First-principles data

[r2SCAN+rVV10] Bi3SbTe6 in R-3m, No. 166, interstitial Ag atom, alloy with an ordered atomic arrangement: net atomic charge of Ag from Bader analysis, defect charge state +1 = 0.20 e